{"formula": "GaPO4", "sg": "P21", "xc": "r2SCAN", "C46 [GPa]": -5.8}